Crystal; Symmetry; System; Functional; Remark; Specific surface energy [J/m²]
hexagonal YPtNi; P6̄2m; (101̄0)-oriented surface, film 11.7 angstroms in thickness; PBEsol; -; 1.78
monoclinic ZrPdGe; P2₁/m; (010)-oriented surface, film 7.9 angstroms in thickness; r2SCAN+SOC; doubtful: it includes the strain energy of another functional's geometry; 2.07
Ti3Ga; Pmmn; (100) surface, 6.9 Å film; r2SCAN; -; 2.06
hexagonal RuIr₃; P6₃/mmc; (101̄1)-oriented surface, film 9.6 angstroms in thickness; optB88-vdW; doubtful: it includes the strain energy of another functional's geometry; 3.21
L12 NbRh₃; -; (311)-oriented surface, film 4.6 angstroms in thickness; PBEsol; -; 3.00
rhombohedral InSbTe₂; R3̄m; (101̄0)-oriented surface, film 6.4 angstroms in thickness; SCAN+rVV10; doubtful: it includes the strain energy of another functional's geometry; 0.39
CrRh2Co; I4/mmm; (100) surface, 7.4 Å film; PBEsol; doubtful; 2.93
orthorhombic BaCuMnSe₃; Cmcm; (110)-oriented surface, film 3.8 angstroms in thickness; optB88-vdW; doubtful: it includes the strain energy of another functional's geometry; 0.58
tetragonal Cu₇GaSi₂; I4/mmm; (100)-oriented surface, film 7.9 angstroms in thickness; r2SCAN+SOC; doubtful: it includes the strain energy of another functional's geometry; 1.16
Ca2YGa6; P6/mmm; (10-10) surface, 6.3 Å film; HSE12s; doubtful: it includes the strain energy of another functional's geometry; 0.98
orthorhombic CaTiO3; Pnma; (001) surface, 8.0 Å film; PBEsol; -; 1.11
tetragonal Sc₄ZrAg₅; P4/mmm; (110)-oriented surface, film 9.5 angstroms in thickness; HSE06; doubtful: it includes the strain energy of another functional's geometry; 1.25
tetragonal Hf₄NbN₅; I4/m; (001)-oriented surface, film 4.5 angstroms in thickness; HSE06; doubtful: it includes the strain energy of another functional's geometry; 1.48
tetragonal Mg₂CuInS₄; I4̄2m; (100)-oriented surface, film 8.4 angstroms in thickness; HSE06; -; 1.15
tetragonal NiAgCu₂; I4/mmm; (100)-oriented surface, film 3.7 angstroms in thickness; r2SCAN; -; 1.45
tetragonal V₄AgS₈; I4̄m2; (001)-oriented surface, film 9.6 angstroms in thickness; HSE06; doubtful: it includes the strain energy of another functional's geometry; -0.74
orthorhombic ZrAuGa; Pnma; (010)-oriented surface, film 8.0 angstroms in thickness; HISS; doubtful: it includes the strain energy of another functional's geometry; 2.07
Nb2Te3; P21/m; (110) surface, 9.5 Å film; PET-OMat-S (machine-learned potential); -; 0.80
monoclinic dysprosium orthoniobate; -; (010)-oriented surface, film 10.9 angstroms in thickness; MACE-MPA-0+D3(BJ) (machine-learned potential); -; 1.44
tetragonal MoPt₃; I4/mmm; (100)-oriented surface, film 5.8 angstroms in thickness; EAM (force field); -; 2.16
monoclinic Y₂Fe₂CSn₂; C2/m; (010)-oriented surface, film 10.1 angstroms in thickness; HSE06; doubtful: it includes the strain energy of another functional's geometry; 0.52
monoclinic Ba₃Au₄Cu₂; C2/m; (001)-oriented surface, film 8.7 angstroms in thickness; r2SCAN+SOC; doubtful: it includes the strain energy of another functional's geometry; 0.53
monoclinic Pd₅Ag₇; C2/m; (100)-oriented surface, film 12.9 angstroms in thickness; WC; doubtful: it includes the strain energy of another functional's geometry; 1.46
rhombohedral NiB₄; R3̄m; (112̄0)-oriented surface, film 8.7 angstroms in thickness; HSE06; doubtful: it includes the strain energy of another functional's geometry; 2.56
trigonal MgZrSb₂; P3̄m1; (101̄0)-oriented surface, film 3.5 angstroms in thickness; MS-B86bl; doubtful: it includes the strain energy of another functional's geometry; 0.87
tetragonal TiTa₄Mo₅; P4/mmm; (110)-oriented surface, film 9.0 angstroms in thickness; HSE06; doubtful: it includes the strain energy of another functional's geometry; 2.78
tetragonal Hf₂Zr₃C₂N₃; I4/mmm; (110)-oriented surface, film 9.2 angstroms in thickness; N12; doubtful: it includes the strain energy of another functional's geometry; 1.63
rhombohedral zinc monoxide; R3m; (112̄0)-oriented surface, film 8.1 angstroms in thickness; HSE06; -; 1.02
tetragonal HfNbSn; I4/mmm; (001)-oriented surface, film 7.6 angstroms in thickness; PET-OMAD-S (machine-learned potential); -; 1.02
tetragonal Au₂CuIn; I4/mmm; (100)-oriented surface, film 6.3 angstroms in thickness; PBEsol; -; 1.00
hexagonal La₂Rh₃Zn; P6₃/mmc; (101̄0)-oriented surface, film 4.8 angstroms in thickness; r2SCAN+SOC; doubtful: it includes the strain energy of another functional's geometry; 1.28
tetragonal Li₄UO₅; I4/m; (110)-oriented surface, film 4.7 angstroms in thickness; r2SCAN; -; 0.64